Simulation summary

At the DFT-r2SCAN level, an ordered alloy with Si on 1 of 8 N sites in GaN (space group P63mc) (wurtzite structure, neutral Ga8N7Si cell of symmetry P3m1) (remark: good to about 1 Å³) shows a volume change per Si atom (from the pure host) of 17.9 Å³.